alpha-molybdenum trichloride, (001) in-plane biaxial strain of -3.6% / rVV10 / largest on-site spin moment: 1.165 μB / energy relative to the unstrained structure: 18.32 meV atom⁻¹ / ⟨σ$_∥$⟩ (tension positive): -3.797 GPa
Ti3V3GeSi2 in P-6 / DFT (PBEsol) / theoretical density: 5.489 g cm⁻³ / average nearest-neighbor distance: 2.494 angstrom / a: 6.672 angstrom / cell parameter along the c axis: 3.336 angstrom / mean bond length between the V site and its 12 nearest neighbours: 2.743 angstrom
hafnium vanadium niobium nitride HfVNb$_2$N$_4$ in P2/m, (100) in-plane biaxial strain of +1.6% / PET-OMAD-S (machine-learned potential) / volume: 10 A^3/atom
CdZn$_3$SeTe$_3$ in P3m1, pressurized to 3 GPa / PET-OMat-S (machine-learned potential) / volume: 28 A^3/atom
lead strontium titanium oxide PbSrTi$_2$O$_6$ in Pmm2 / DFT (PBE) / isotropic shear modulus μ (Hill approximation): 39.60 GPa / Hill-averaged Young's modulus: 97.11 GPa / VRH Poisson's ratio: 0.226 / polycrystalline longitudinal sound velocity: 4.388 km/s / shear sound speed (polycrystalline): 2.611 km/s
Ta-Ru-Co compound TaRuCo$_2$ in P4/mmm / DFT (PBEsol) (remark: without LO-TO splitting) / top zone-centre optical mode: 240 cm^-1
Li$_2$PbGeS$_4$ in I$\bar{4}$ / DFT (PBEsol) / directionally averaged hole effective mass (harmonic mean): 0.959 m_0
alpha-Ti in P63/mmc, -2.4% biaxial strain in the (0001) plane, other dimensions held / SevenNet-0 (machine-learned potential) (remark: without LO-TO splitting) / top zone-centre optical mode: 119 cm^-1
ordered Cd$_{0.5}$Zn$_{0.5}$Te in R3m / DFT (PBEsol) / directionally averaged hole effective mass (harmonic mean): 0.136 m_0
ordered Zr$_{0.5}$Ti$_{0.5}$Cl$_4$ in P2 / CHGNet 0.3.0+D3(BJ) (machine-learned potential) / volume: 25 A^3/atom
hafnium molybdenum sulfide HfMoS$_4$, sheet / revTPSS / WF: 6.2 eV
magnesium zinc oxide MgZn$_5$O$_6$ in P$\bar{4}$m2, +1.5% [100] uniaxial strain / WC / computed E$_g$^dir: 0.857 eV
ordered Sn$_{0.5}$Ge$_{0.5}$O$_2$ in Pmn2$_1$ / rigid-ion Morse (force field) / volume: 11 A^3/atom
AlB$_7$N$_8$ in Cmm2, -2% [001] uniaxial strain / PET-OMat-S+D3(BJ) (machine-learned potential) / energy relative to the unstrained structure: 8.131 meV atom⁻¹ / uniaxial tensile stress (negative in compression): -13.93 GPa
ordered Sb$_2$Se$_{1.5}$Te$_{1.5}$, sheet, uniaxial strain of +2.25% parallel to the shortest primitive vector, no Poisson relaxation / LAK / computed VBM–CBM gap: 0.7 eV
Nb2W3 in Fmmm / PET-MAD-S 1.6 (machine-learned potential) / volume: 17 A^3/atom
potassium yttrium zirconium oxide KYZr$_2$O$_6$ in P4/mmm / MACE-MPA-0 (machine-learned potential) (remark: without LO-TO splitting) / top zone-centre optical mode: 802 cm^-1
PbHfO$_2$S in P4/mmm, pressurized to 3 GPa / DFT (PBE) / elastic stiffness constant C$_{33}$: 198.6 GPa / elastic stiffness constant C$_{44}$: 31.87 GPa
Ga$_4$TeSe$_2$S in P3m1, P3m1-ordered, unlike-pair fraction 0% / MACE-MPA-0+D3(BJ) (machine-learned potential) / E$_{rel}$ (reference: P3m1 ordering, 25% unlike pairs): 4.405 meV atom⁻¹
gold copper indium antimonide Au$_2$Cu$_2$InSb in I4mm / DFT (PBEsol) / density of states within about 0.2 eV of the Fermi energy: 0.304 states/eV per atom / free-carrier plasma energy averaged over all directions: 6.524 eV / bare in-plane plasma frequency ω$_p$,ab: 7.503 eV / c-axis unscreened plasma energy: 3.886 eV / ρ$_{0λ}$ averaged over transport directions: 11.92 10⁻¹⁶ Ω m² / ab-plane ρ × λ: 9.284 10⁻¹⁶ Ω m²
HfNbCN in R3m / PET-OMat-S (machine-learned potential) / volume: 12 A^3/atom
Zn$_2$SnGeN$_4$ in Pc / HSE03 / computed E$_g$^dir: 1.681 eV
BAlN$_2$ in P3m1 / hybrid DFT (HSE06) / computed VBM–CBM gap: 5.5 eV
Sr2HfSnO6 in I4/m / MACE-MPA-0+D3(BJ) (machine-learned potential) / min. optical phonon freq. at Γ (imag. as negative): -74.30 cm^-1